Simulation summary

formula	space group	functional	result
cubic NiS (211)	Fm-3m	r2SCAN meta-GGA	E_surf 0.98 J/m^2
V3WTe7Se	R3m	r²SCAN+rVV10	E_form -0.37 eV/atom